the aqueous cleavage of the Si-O bond of Si(OH)3-OSO2OH (a cluster model of SiO2 in sulfuric acid) by H3PO4 with H3O⁺ (3 further explicit waters, etchant at 1 mol/L, its parts already together, an alternative to the lowest path found, associative path) was studied in ωB97M-V/SMD//B3LYP-D4 (remark: this method missed its lab check), where its activation free energy at 25 °C (largest rise from the reactants or any earlier minimum) equals 43.4 kJ mol⁻¹.